HfW2Sn (P2_1/m, monoclinic)
functional: PET-OMat-S (machine-learned potential)
volume: 19.0 Å³/atom

Sr2GeO4 (Fddd, orthorhombic)
functional: PBEsol
volume: 15.8 Å³/atom

AgAl6 (C2/m, monoclinic)
functional: PBEsol
volume: 16.2 Å³/atom

RuIr2NiAl4 (P4mm, tetragonal)
functional: r2SCAN+rVV10
volume: 12.9 Å³/atom

Mo4WAl (C2/m, monoclinic)
functional: HSE12s
volume: 15.3 Å³/atom

La2PbI2 (P-3m1)
functional: rVV10
volume: 41.1 Å³/atom

CuTlTe2 (Fdd2, orthorhombic)
functional: SevenNet-l3i5 (machine-learned potential)
volume: 32.2 Å³/atom

Ti2ZnGa3 (P2/m, monoclinic)
functional: r²SCAN
volume: 15.2 Å³/atom